interstitial H near the interfaces of the Si(110)/SiO2/HfO2 stack (1.2 Å into the Si from interface 1, the upper (110) face of Si against SiO2, bonded to 1 O at charge +1, bonded to 1 Si at charge -1) was studied in HSE06 (remark: one site in one model; a metastable level; its depth differs with its charge; this method missed its lab check; includes rebonding), where its vertical level above valence band of Si (charge 0 to +1) equals 0.53 eV, its relaxation energy after the vertical transition (charge 0 to +1) equals 0.50 eV and its mass-weighted displacement ΔQ between the charge states (+1/0) equals 7.6 amu^½ Å.
Within HSE06, an interstitial H atom near the interface of an Al2O3 layer on Si(001) (0.2 Å into the amorphous Al2O3 from interface 1, the upper (001) face of Si against Al2O3, bonded to 1 O at charge +1, bonded to 1 Si at charge -1) (remark: one site in one model; a metastable level; its rebonding leaves an atom further out short of a bond; this method missed its lab check; includes rebonding) is found to have a vertical level above valence band of Si (charge 0 to -1) of 1.38 eV, a relaxation energy after the vertical transition (charge 0 to -1) of 0.95 eV and a mass-weighted displacement ΔQ between the charge states (0/-1) of 12.0 amu^½ Å.
Within HSE06, a Si vacancy near the interface of SiO2 on Si(111) (8.0 Å into the Si from interface 1, at a site bonded to 4 Si) (remark: one site in one model; one charge is only metastable; this method missed its lab check) is found to have a vertical level above valence band of Si (charge +2 to +1) of 0.03 eV, a relaxation energy after the vertical transition (charge +2 to +1) of 0.20 eV and a mass-weighted displacement ΔQ between the charge states (+2/+1) of 6.0 amu^½ Å.